compound & symmetry & theory & net magnetic moment μ [μB per atom] \\
\hline
Ba$_{3}$Ag$_{2}$Ga$_{4}$ & C2/m & r²SCAN & 0.00 \\
CaMn2O4 & P-1 & r2SCAN+U & 0.00 \\
MnSi3P3 & P21 & r²SCAN & 0.29 \\
Ta$_{2}$NbFe$_{8}$Al & P3m1 & r²SCAN & 1.33 \\